Simulation summary

compound, symmetry, system, method, remark, result
2L PtS2 with antiparallel AbC-AcB stacking order, -, "biaxial strain of +2%, stacking sequence read from the bottom up, capital letters denote anions", r2SCAN+rVV10, not checked against measurements, "valence band edge E_v relative to the upper vacuum level (at fractional position 0.25 along the line from Γ to K) -6.085 eV; layer-projected weight of the valence band maximum (VBM) on layer 1 from the bottom 54 %; layer-projected weight of the valence band maximum (VBM) on layer 2 from the bottom 46 %; E_C − E_vac (vacuum above, CBM at k = Γ + 0.50(M − Γ)) -4.856 eV; fraction of the CBM probability density in layer 1 from the bottom 41 %; fraction of the CBM probability density in layer 2 from the bottom 59 %"
Mo(CO)6 adsorbed on the Mo(321) surface, -, -, rev-vdW-DF2, "some starts fell apart, so it may be short-lived", ΔE_ZPE upon adsorption -0.15 eV; q_Bader(ads) -3.88 e; work function change upon adsorption at one adsorbate per 1.67 nm² 0.47 eV; highest harmonic vibrational frequency of the adsorbate 2020 1/cm
hydrogenated amorphous silicon (a-Si:H) containing 10% hydrogen (H12Si108 supercell), -, "reaction Si-Si + NH3 → Si-NH2 + H-Si of one molecule with one Si-Si bond, 3 typical bonds, averaged", r2SCAN+rVV10, "barely checked against measurements; a learned potential made the glass; some cells of the glass have a lower form; probably about 0.2 eV too low, to judge by coupled cluster on molecules; many such bonds gave no path; at some sites a higher saddle may lie on the way", transition-state energy relative to the gas-phase molecule and pristine glass 3.61 eV
surface step CH2NC(CH3)NC* + O* → CHNC(CH3)NC* + OH* on the (111) face of rhodium, -, -, rev-vdW-DF2, -, "C–H distance in the transition state, breaking bond 1.38 angstrom; d_TS(H-O), forming bond 1.25 angstrom; ν‡ (magnitude of the imaginary frequency, fixed slab) 1555 1/cm; net QTAIM charge on the adsorbate in the transition state -1.05 e; ΔZPE‡ (forward) -0.16 eV"
gas-phase ligand exchange Rh(acac)3 + AlH3 → RhH(acac)2 + AlH2(acac), -, acac: acetylacetonate, PBE0-D3(BJ)//ωB97X-D3(BJ), not checked against measurements, enthalpy change from reactants to products at 298 K -197.9 kJ mol⁻¹
wurtzite Zn0.67Mg0.33O with Al on 8.33% of the cation sites and compensating vacancies on 4.17% of the cation sites, -, "stress-free, one quasi-random Zn26Mg16Al4O48 cell", r2SCAN+rVV10, not checked against measurements, kt2 (electromechanical coupling) 21.2 %
NbAl3, I4/mmm, "one H atom captured by the Al monovacancy, lowest-energy Al site", RPBE on rescaled r2SCAN geometries, "not checked against measurements; it has a very soft mode at the vacancy, so its vibrations are rough", log₁₀(N_vac/N_host) for a trapped H fraction of 0.5 at T = 100 °C -12.4; log₁₀(N_vac/N_host) for a trapped H fraction of 0.5 at T = 400 °C -7.4; log₁₀(N_vac/N_host) for a trapped H fraction of 0.5 at T = 800 °C -5.1
a-In–Ga–Zn–O with cation ratio In:Ga:Zn = 1:1:4, -, "Ga atom (bonded to 4 O at 1.82 to 1.87 Å) (the highest in coupling of 3 such), undefected host, quenched structure no. 2", LAK on r2SCAN geometries, such values missed their lab check; a learned potential made the glass, quadrupole interaction constant C_Q of the ⁷¹Ga nucleus 16.7 MHz
aqueous cleavage of the Ge-O bond of Ge(OH)3-OH by H2O2 (keeping its O-O bond), -, "with 3 extra explicit water molecules and 1 M etchant, via an associative route", ωB97M-V/C-PCM//B3LYP-D4, "this method missed its lab check; in ωB97M-V/SMD it lies below a neighboring minimum, so is no barrier from that side", Gibbs energy ΔG of transition state 2 (transfer of hydrogen) relative to the infinitely separated reactants at 25 °C 43.6 kJ mol⁻¹
monoclinic Ga2O3, -, "gold dopant on a gallium site, most favourable atomic arrangement for each defect charge", HSE06, not checked against measurements, "relaxation volume in charge state 0 8.5 Å³; slope of the defect formation energy versus biaxial strain in the (001) plane (tensile positive) for charge state 0 -147 meV/%; strain coefficient of the formation energy for uniaxial stress along [100], tension positive, charge state q = 0 16 meV/%"
RuAl, Pm-3m, "free-standing 1.81 nm thick (111) film, 21 atomic layers, both faces Al-terminated, 300 K, current along [10-1], by projection on atomic spheres", r2SCAN, -, relative contribution of atomic layer 7 from the top (aluminum) to the ballistic conductance 0.2 %; relative contribution of atomic layer 8 from the top (ruthenium) to the ballistic conductance 8.8 %; relative contribution of atomic layer 9 from the top (aluminum) to the ballistic conductance 0.3 %; relative contribution of atomic layer 10 from the top (ruthenium) to the ballistic conductance 10.4 %; relative contribution of atomic layer 11 from the top (aluminum) to the ballistic conductance 0.4 %
a-InGaZnO4 obtained at a quenching rate of 270 K ps⁻¹, -, "O atom (bonded to 2 In, 1 Ga and 1 Zn; 2.74 Å from the defect) at an O vacancy (charge 0; the missing O was bonded to 2 In and 1 Ga; nearest metals In at 1.0 Å, In at 2.2 Å, Ga at 2.9 Å, Ga at 3.4 Å and Zn at 3.7 Å)", r2SCAN, not checked against measurements; a learned potential made the glass; the structure isn't a minimum in HSE06; with the core hole its sign may differ, "O 1s BE shift (initial state only) vs. mean O BE of the defect-free film 0.49 eV; O 1s binding energy shift in the initial-state approximation, relative to the same atom without the defect 0.05 eV"
*N2H4 → *NH2NH + *H over Ru(10-11), -, -, rev-vdW-DF2, not checked against measurements, "reaction energy relative to isolated adsorbed species, without coadsorbate interactions -0.89 eV"
(101) facet of SiO2 (α-cristobalite) terminated by NH2 at an areal density of 4.9 nm⁻², -, "band of the Si-N stretch of NH2 bonded to Si (mixed with the motion of the slab's own bonds; rock of NH2 bonded to Si; 2 modes per cell) at the reacting site before the step N-H* + HfCl4 → N-HfCl3* + HCl, cell area 1.6 nm²", PBEsol, one of several forms of this termination, mean bond distance of the stretching bonds 1.718 angstrom
the gas-phase dissociative ionization e⁻ + Si3H8 → SiH(SiH3)2 + H⁺ + 2 e⁻, -, -, CCSD(T)//ωB97X-D3(BJ), not checked against measurements, 0 K thermochemical limit for the reaction 17.27 eV
glassy In2O3, -, "O atom (bonded to 3 In; 3.15 Å from the defect) at an O vacancy holding two H (charge +2; as one H on metal and a hydroxyl; the missing O was bonded to 4 In; nearest metals In at 2.0 Å, In at 2.3 Å, In at 2.4 Å, In at 3.0 Å and In at 3.7 Å)", LAK on r2SCAN geometries, such values missed their lab check; a learned potential made the glass, ¹⁷O NMR quadrupolar coupling parameter C_Q 3.99 MHz